DFT results

According to r2SCAN, Ti2PtSe6 (space group C2/m) (at 3 GPa) has a calculated band gap of 0.0 eV.

According to PBEsol, RuNi5 (space group Amm2) has a formation enthalpy of 0.1 eV atom⁻¹.

At the rev-vdW-DF2 level, PtAgCu6 (space group P4/mmm) (remark: doubtful: it includes the strain energy of another functional's geometry) shows a formation enthalpy of 0.0 eV atom⁻¹.

According to GLLB-SC, NiAs-type BaO (space group P63/mmc) (remark: doubtful) has a reciprocal of the direction-averaged inverse hole effective mass of 1.090 m₀.

According to PET-MAD-S 1.6 (machine-learned potential), Mg4Hg2STe5 (space group P3m1) (remark: without LO-TO splitting) has a highest phonon wavenumber at q = 0 (without LO–TO splitting) of 266 cm^-1.

At the LDA level, Pt3Hg5 (space group Cmmm) (remark: doubtful: it includes the strain energy of another functional's geometry) shows a formation enthalpy of 0.0 eV atom⁻¹.

At the GFN1-xTB (tight binding) level, Ga3AlBP5 (space group R3m) shows a volume per atom of 20 Å^3/atom.

According to rev-vdW-DF2, Mg2Al2Te5 (space group P-3m1) has a calculated band gap of 0.7 eV.

According to HSE06+D3, Ca2Al2Te5 (space group P-3m1) has a calculated minimum direct band gap of 1.070 eV.

At the v2-sregTM level, 1T-TiS2 (+3% shear strain between [1-100] and [11-20]) shows a D(E) averaged from about 0.2 eV below to about 0.2 eV above EF of 0.097 states/eV per atom.

At the PBEsol level, Li2MgBr4 (space group Cmmm) (+1.6% uniaxial strain along [010], other dimensions held) shows a strain energy of 0.595 meV atom⁻¹ and a tension-positive uniaxial stress of 0.569 GPa.

At the PBEsol+D3(BJ) level, Au6CdSb (space group Pmm2) shows a calculated band gap of 0.0 eV.

According to optPBE-vdW, Mo3GeSi5 (space group I4mm) (+2% biaxial strain in the (110) plane) has a volume per atom of 15 Å^3/atom.

According to PBEsol, Al3BAs3Sb (space group Amm2) (-1% uniaxial strain along [001]) has a volume per atom of 22 Å^3/atom.

According to PBEsol, Mn4Pd4Pt5 (space group I4/m) has a formation enthalpy of -0.2 eV atom⁻¹.

According to EAM (force field), Ag7Al (space group P-1) has a Voigt–Reuss–Hill shear modulus of 29.98 GPa, an aggregate Young's modulus Y (VRH) of 81.72 GPa, a polycrystalline Poisson's ratio ν (Hill average) of 0.363, a longitudinal wave velocity of the polycrystalline aggregate of 3.818 km s⁻¹, a shear sound speed (polycrystalline) of 1.770 km s⁻¹ and a Debye temperature ΘD from the average sound velocity of 231.0 K.